Simulation summary

Q: What does r2SCAN+rVV10 shifted to the HSE06 gap give for Zn2AlSb(OH)12 [P-3]?
A: The ordinary refractive index at 589 nm is 1.62 and the refractive index at 589 nm for light polarized along c is 1.61.

Q: What does r2SCAN+U+rVV10 shifted to the HSE06 gap give for CsNiScBr6 [P312]?
A: The ordinary refractive index at 589 nm is 1.88 and the refractive index at 589 nm for light polarized along c is 1.84.

Task: estimate the r2SCAN shifted to the HSE06 gap result for KScP2O7 (potassium scandium diphosphate) [P21/c].
Answer: refractive index at 589 nm in a direction 9° from the a axis 1.58, nb(589 nm) 1.60 and refractive index n for 589 nm light polarised almost normal to the a–b plane 1.61

Q: What does r2SCAN+rVV10 shifted to the HSE06 gap give for Bi6SnSe10 [R-3m]?
A: The ordinary refractive index at 589 nm is 5.87 and the refractive index at 589 nm for light polarized along c is 4.99.

Q: What does r2SCAN+rVV10 shifted to the HSE06 gap give for CsTbS2 [P63/mmc]?
A: The ordinary refractive index at 589 nm is 2.30 and the refractive index at 589 nm for light polarized along c is 2.23.

Task: estimate the r2SCAN+U shifted to the HSE06 gap result for Ca2CrF6 [P42/mnm].
Answer: ordinary refractive index at 589 nm 1.45 and refractive index at 589 nm for light polarized along c 1.46

Q: What does r2SCAN+rVV10 shifted to the HSE06 gap give for Ba2ZnP2 [Cmc21]?
A: The refractive index na at 589 nm is 3.36, the nb(589 nm) is 3.42 and the refractive index at 589 nm for light polarized along c is 3.27.

Task: estimate the r2SCAN shifted to the HSE06 gap + SOC result for Li2PbI4 [C2/m].
Answer: 589 nm refractive index for polarization 5° off the c-axis 2.41, refractive index at 589 nm for light polarized almost perpendicular to the bc plane 2.57 and nb(589 nm) 2.59

Task: estimate the r2SCAN+rVV10 shifted to the HSE06 gap result for SrLaAsSe [R3m].
Answer: ordinary refractive index at 589 nm 3.33 and refractive index at 589 nm for light polarized along c 3.34

Q: What does r2SCAN shifted to the HSE06 gap give for Na2TiSi4O11·2H2O [P21/c]?
A: The refractive index at 589 nm in a direction 54° from the a axis is 1.63, the nb(589 nm) is 1.63 and the 589 nm refractive index for polarization 31° off the c-axis is 1.65.

Q: What does r2SCAN+U+rVV10 shifted to the HSE06 gap give for Na2MnCl5 [Cmcm]?
A: The refractive index na at 589 nm is 1.67, the nb(589 nm) is 1.93 and the refractive index at 589 nm for light polarized along c is 2.02.

Task: estimate the r2SCAN+rVV10 shifted to the HSE06 gap result for BiI2Cl [C2/m].
Answer: 589 nm refractive index for polarization 49° off the c-axis 2.45, nb(589 nm) 2.50 and refractive index at 589 nm in a direction 30° from the a axis 2.81

Task: estimate the r2SCAN+rVV10 shifted to the HSE06 gap result for CsTl2CaCl5 [Immm].
Answer: refractive index na at 589 nm 1.83, nb(589 nm) 1.82 and refractive index at 589 nm for light polarized along c 1.88

Task: estimate the r2SCAN+U shifted to the HSE06 gap result for Sr3CoO5 [I4/mcm].
Answer: ordinary refractive index at 589 nm 2.50 and refractive index at 589 nm for light polarized along c 3.48

Task: estimate the r2SCAN shifted to the HSE06 gap result for SrScBS4 [P21/m].
Answer: 589 nm refractive index for polarization 35° off the c-axis 2.49, nb(589 nm) 2.56 and refractive index at 589 nm in a direction 18° from the a axis 2.61

Task: estimate the r2SCAN shifted to the HSE06 gap + SOC result for Zn3In2Te6 [R3].
Answer: ordinary refractive index at 589 nm 3.34 and refractive index at 589 nm for light polarized along c 3.27